Simulation summary

H-terminated Si0.5Ge0.5(100)-(2×1) (one H per dimer atom), O atom (in C5H9O2; bonded to H and C; donating an H bond to O) of reacted acetylacetone (enol) (turned into C5H9O2 (with H from the slab, on Si)), coverage = 0.82/nm2 / r2SCAN on r2SCAN+rVV10 geometries (remark: one random arrangement of the alloy; other products may be lower) / ground-state partial charge on O from Bader analysis: -1.24 e / Bader charge of O with the core hole (hole charge included): -0.74 e / core-hole-induced increase in the adsorbate's Bader electron count (overestimates CT): 0.12
amorphous InGaZnO4 cooled from the melt at 270 K/ps, O atom (bonded to 2 Ga and 2 Zn; 3.96 Å from the defect) at an O vacancy holding one H (charge -1; as H on metal; the missing O was bonded to 2 In, 1 Ga and 1 Zn; nearest metals In at 1.9 Å, Ga at 1.9 Å, Zn at 2.0 Å, In at 2.7 Å and Ga at 3.6 Å) / LAK on r2SCAN geometries (remark: such values missed their lab check; a learned potential made the glass; it may ionize in a larger cell; metals trap two of the electrons, and in HSE06 such forms are almost never as stable as charge +1) / electric quadrupole coupling constant C_Q of the O-17 nucleus: 2.76 MHz
amorphous mixed oxide of indium, gallium and zinc in the atomic proportions 3:1:1, O atom (bonded to 1 In, 1 Ga and 2 Zn; to 1 In, 1 Ga and 1 Zn without the defect; 2.78 Å from the defect) at an O vacancy (charge +2; the missing O was bonded to 2 In and 2 Zn; nearest metals Zn at 2.2 Å, In at 2.4 Å, In at 2.5 Å, Zn at 2.7 Å and Ga at 3.4 Å) / HSE06 on r2SCAN geometries (remark: such values missed their lab check; a learned potential made the glass) / electric quadrupole coupling constant C_Q of the O-17 nucleus: -2.75 MHz
α-Ga2O3, Hf_Ga, defect charge +1, conc. 1E20 cm-3, w/o free-carrier scattering, directional avg. / HSE06 (partly with r2SCAN force constants) + T-matrix and Boltzmann transport (remark: the same calculation in r2SCAN missed its lab check on dopants that give free carriers; the defect's scattering is probably a little low) / lattice thermal conductivity at room temperature with a boundary scattering length of 20 nm: 5.20 W/m-K / lattice thermal conductivity at room temperature with a boundary scattering length of 100 nm: 7.55 W/m-K / lattice thermal conductivity at room temperature with a boundary scattering length of 1000 nm: 10.7 W/m-K
InAs (F-43m), Zn on In's site at the coherent twin boundary on (111), a rotation twin, charge -1 / r2SCAN (remark: not checked against measurements) / dopant segregation energy at the site closest to the fault plane, taken from the side of the polar fault with the lower dopant energy, negative values meaning segregation is favored: 0.021 eV / dopant segregation energy at the most favorable site near the fault, taken from the side of the polar fault with the lower dopant energy, negative values meaning segregation is favored: 0.000 eV
hexagonal TaSi2 (10-10) surface (P6_422), outer planes as cut: Si/Ta2/Si/Si2 at depths of 0.0/0.8/1.5/2.2 Å / RPBE//rev-vdW-DF2 (remark: not checked against measurements) / surface energy σ (at mid-range chemical potentials): 2.4 J/m²
cubic Ir (Fm-3m), freestanding 1.11 nm (111) film, slab of 5 atomic layers, ordered Cl adlayer (7.8 atoms/nm²) on the top surface, 300 K, transport along [10-1] / r2SCAN (remark: not checked against measurements; the adsorbed atoms are so close that they probably repel and overlap; for the clean film: its moments are unsure) / ballistic conductance relative to the clean film along the same crystal direction: 0.820
CH3CH(CH)OH(ads) on Rh(111) / rev-vdW-DF2 (remark: this method missed its lab check; some starts fell apart, so it may be short-lived) / energy of formation from CH4(g), H2O(g) and H2(g): 2.14 eV
gas-phase ion-pair formation e⁻ + AlMe2I → AlMe2⁺ + I⁻ + e⁻ / r2SCAN-D4//ωB97X-D3(BJ) (remark: not checked against measurements) / thermochemical onset at 0 K: 6.96 eV
CHCHCHCHCH* dissociation to CHCHCHCH* and CH* on the silicon-terminated hexagonal MoSi2(10-11) surface / harmonic transition-state theory on optB88-vdW//rev-vdW-DF2 (remark: the same calculation in rev-vdW-DF2 missed its lab check on barriers) / log₁₀ of the forward rate constant kf (s⁻¹) at 200 °C: 1.0 / log₁₀ of the forward rate constant kf (s⁻¹) at 300 °C: 3.1 / log₁₀ of the forward rate constant kf (s⁻¹) at 400 °C: 4.5 / log10 of the reverse reaction rate per site in s⁻¹ at unit coverages and 300 °C: 3.6
hexagonal La2O3 (P-3m1), interstitial Ar, in the growth that favours it most, with chemical potentials relative to the elements of 0 eV for Ar / r2SCAN with HSE06 band edges (remark: a lower state may be missing; the guest may have taken a host atom's site; not checked against measurements) / formation energy in the +2 charge state with the Fermi level at the valence band maximum: 1.64 eV
rock-salt MgO, Pt_i / HSE06 (remark: a lower state may be missing; the guest may have taken a host atom's site; spin-orbit coupling matters here, and is left out; less sure for a partly filled d or f shell; the host's gap may be too narrow; this method missed its lab check) / (4+/2+) defect level above the top of the valence band: 0.76 eV / (4+/2+) defect level below the bottom of the conduction band: 5.78 eV
substitutional defect W_Te in an unsupported 2H-WTe2 sheet one monolayer thick / rev-vdW-DF2 (remark: not checked against measurements) / formation energy when neutral (from bcc W and solid Te): 4.53 eV
O vacancy near the amorphous Al2O3/amorphous InGaZn4O7 interface, 2.1 Å into the amorphous Al2O3 from interface 2, total charge +1, reaction: H in the O vacancy → the vacancy + H on a nearby anion / r2SCAN (remark: one path at one site in one model; the reactants have a lower arrangement; only H's modes are counted; not checked against measurements) / forward-barrier shift from zero-point motion with hydrogen: -0.061 eV / zero-point vibrational energy (ZPVE) correction to the forward barrier height, deuterium case: -0.043 eV / zero-point energy correction to the reverse barrier for hydrogen: -0.171 eV / zero-point contribution to the barrier of the back reaction with deuterium: -0.121 eV / ZPE correction to the reaction energy (H): 0.110 eV / ΔZPE of reaction for D: 0.078 eV
isolated Se⁰–Au⁰ atom pair, lowest-energy electronic solution found, head-on encounter, energy as ECM / scalar-relativistic CCSD(T) (remark: not checked against measurements) / distance of closest approach r0 at E = 1 eV: 1.853 Å / distance of closest approach r0 at E = 3 eV: 1.773 Å / distance of closest approach r0 at E = 10 eV: 1.617 Å / distance of closest approach r0 at E = 30 eV: 1.416 Å / distance of closest approach r0 at E = 100 eV: 1.166 Å / distance of closest approach r0 at E = 300 eV: 0.936 Å
amorphous HfO2 on amorphous Al2O3, O atom (bonded to 1 Al at 1.83 Å and 2 Hf at 2.06 to 2.12 Å; 1.6 Å from the defect's centre; 1.3 Å into the amorphous HfO2 from the interface) at an O vacancy (charge +2; 1.7 Å into the amorphous HfO2 from the interface) in a stack / r2SCAN ΔSCF on HSE06 geometries (remark: atoms' shifts narrowly missed their lab check; one small model of the interface; includes a wider rearrangement of the stack) / O 1s binding energy shift with respect to the same atom without the defect: 0.34 eV
amorphous GaZnO_x (Ga/Zn = 1/2), O atom (bonded to 1 Ga and 3 Zn; 3.96 Å from the defect) at interstitial H (charge -1; as a hydroxyl; nearest metals Zn at 2.4 Å, Ga at 2.4 Å, Zn at 2.4 Å, Zn at 2.7 Å and Zn at 2.7 Å) / LAK on r2SCAN geometries (remark: such values missed their lab check; a learned potential made the glass; metals trap two of the electrons, and in HSE06 such forms are almost never as stable as charge +1) / electric quadrupole coupling constant C_Q of the O-17 nucleus: 2.22 MHz
monoclinic ZrO2 (P2_1/c), (Cl_O + V_O) complex, charge +3, on the O site with 3 Zr at 2.05 to 2.16 Å, atom: O with 4 Zr at 2.03 to 2.33 Å, 3.0 Å from the defect / r2SCAN ΔSCF (remark: such values missed their lab check) / oxygen 1s core-electron binding energy minus its value at the same site in the defect-free lattice: 0.95 eV / O 1s core-level shift with respect to the site-averaged pristine bulk value: 1.17 eV / O 1s initial-state CLS vs. the equivalent site in defect-free bulk: 0.92 eV / final-state contribution to the O 1s core-level shift relative to the same site in the perfect crystal: 0.03 eV
rutile SnO2 (P4_2/mnm), (V_Sn + H_i) complex, charge -2, spin 1/2, about C1 symmetry, nucleus: Sn with 6 O at 1.94 to 2.13 Å, 2.1 Å from the atom with the most spin / HSE06 / net spin within the atom's Voronoi cell: -0.005 electrons / Ns↑ − Ns↓ in the atom's PAW sphere: -0.004 electrons / p-orbital spin population in the atom's PAW sphere: -0.007 electrons / d-orbital spin population in the atom's PAW sphere: -0.001 electrons / f-projected spin magnetization within the atom's PAW sphere: 0.002 electrons
one Mn atom on free-standing monolayer 1H-MoTe2 with O in place of one Te of the upper face, where it lands from above / r2SCAN+rVV10 (remark: this method missed its lab check) / z coordinate relative to the sheet's mid-plane: 2.84 Å
dissociation of gas-phase MnOF⁺ into MnF⁺ and O / ωB97M-V//ωB97X-D3(BJ) (remark: not checked against measurements; spin-contaminated) / energy change on dissociation at 0 K: 1.57 eV
amorphous Al2O3 surface with an OH density of 7.2 nm⁻², MoO2Br2 adsorbed on a full inhibitor layer of bis(dimethylamino)dimethylsilane (bound by SiMe2(NMe2)2 + H* → SiC4H12N* + C2H7N; 1.8 per nm²), 1.11 nm² supercell, gas pressure 10 Pa / transition-state theory on HSE06-D3(BJ)//r2SCAN+rVV10 (remark: not checked against measurements; one patch of a glass that a learned potential made; the slab has a lower form; with estimated vibrations) / log10 of the equilibrium fractional coverage by the intact molecule at 400 °C, ignoring reactions: -2.5
reaction NbBr5(g) + SiH4(g) → Nb(SiH3)Br4(g) + HBr(g) / ωB97M-V//ωB97X-D3(BJ) / Eckart tunnelling factor κ at 100 °C for the highest TS: 1 / Eckart tunnelling factor κ at 200 °C for the highest TS: 1 / Eckart tunnelling factor κ at 300 °C for the highest TS: 1 / Eckart tunnelling factor κ at 400 °C for the highest TS: 1
a shorted capacitor of wurtzite AlN (0001) between V-ended VN(111) electrodes, 8 cation planes thick, rock-salt VN strained to fit the film, abrupt single-domain model / HSE06 band edges on the r2SCAN+rVV10 line-up (remark: this method missed its lab check; the electrode is strained by up to 5.6%; an electrode reconstructed) / conduction-band offset from the electrode Fermi level (P away from the interface): 1.72 eV / Φn (P pointing toward the interface): 3.08 eV / hole barrier height for polarization directed away from the interface: 3.99 eV / Φp (P pointing toward the interface): 2.63 eV